{"compound": "SnGe3", "space_group": "R-3m", "system": "+3% uniaxial strain along [11-20]", "method": "DFT-r2SCAN", "density of states within about 0.2 eV of the Fermi level [states/eV per atom]": 0.042, "energy relative to the unstrained cell [meV/atom]": 7.159, "uniaxial stress, positive in tension [GPa]": 2.904}
{"compound": "Ti3Mo3Ge2Si", "space_group": "P-62m", "system": "+2% uniaxial strain along [0001]", "method": "mBEEF", "density of states within about 0.2 eV of the Fermi level [states/eV per atom]": 0.828, "energy relative to the unstrained cell [meV/atom]": 3.387, "uniaxial stress, positive in tension [GPa]": 3.720}
{"compound": "FePtCu2", "space_group": "P4mm", "system": "on the lattice of FeNiCu2", "method": "DFT-HSE06", "density of states within about 0.2 eV of the Fermi level [states/eV per atom]": 0.349, "spin polarisation near the Fermi level [%]": -32.16, "largest spin moment on one atom [μB]": 3.304}
{"compound": "FeGa5La", "space_group": "P4/mmm", "method": "vdW-DF-cx", "remark": "not the ground state; doubtful", "density of states within about 0.2 eV of the Fermi level [states/eV per atom]": 0.490}
{"compound": "BaLuTe2", "space_group": "R-3m", "system": "on the lattice of BaLaTe2", "method": "MS2", "density of states within about 0.2 eV of the Fermi level [states/eV per atom]": 0.518, "mean Fermi velocity [10⁵ m/s]": 5.100}
{"compound": "AgIn", "space_group": "Pmma", "method": "vdW-DF3-opt1", "density of states within about 0.2 eV of the Fermi level [states/eV per atom]": 0.283, "mean Fermi velocity [10⁵ m/s]": 9.148}
{"compound": "CsCl-type AlIr", "system": "-1.5% uniaxial strain along [001]", "method": "DFT-PBEsol", "density of states within about 0.2 eV of the Fermi level [states/eV per atom]": 0.329, "mean Fermi velocity [10⁵ m/s]": 3.252, "energy relative to the unstrained cell [meV/atom]": 2.708, "uniaxial stress, positive in tension [GPa]": -4.478}
{"compound": "SbSeZr", "space_group": "Immm", "method": "optB88-vdW", "density of states within about 0.2 eV of the Fermi level [states/eV per atom]": 0.202}
{"compound": "AgBZn2", "space_group": "R3m", "method": "DFT-r2SCAN", "density of states within about 0.2 eV of the Fermi level [states/eV per atom]": 0.210, "mean Fermi velocity [10⁵ m/s]": 9.588, "Drude plasma energy (mean over directions) [eV]": 7.725, "Drude plasma energy (in the basal plane) [eV]": 8.217, "Drude plasma energy (along c) [eV]": 6.631, "resistivity times mean free path, ρλ (mean over directions) [10⁻¹⁶ Ω m²]": 9.783}
{"compound": "As2CuO2Y2Zn", "space_group": "P-4m2", "system": "+0.8% biaxial strain in the (110) plane", "method": "DFT-PBEsol", "density of states within about 0.2 eV of the Fermi level [states/eV per atom]": 0.189, "energy relative to the unstrained cell [meV/atom]": 0.998, "mean in-plane stress, positive in tension [GPa]": 1.199}
{"compound": "NiRu", "space_group": "P3m1", "method": "r2SCAN-L", "density of states within about 0.2 eV of the Fermi level [states/eV per atom]": 1.494}
{"compound": "CHfSbZr", "space_group": "P-6m2", "method": "optB86b-vdW", "density of states within about 0.2 eV of the Fermi level [states/eV per atom]": 0.483}